formula & case & theory & ZPVE [eV] & lowest harmonic frequency [cm-1] & highest ν$_{harm}$ [cm-1] \\
\hline
gaseous GeMe(NH2) & name: amido(methyl)germanium & ωB97X-D3(BJ) & 1.680 & 39 & 3702 \\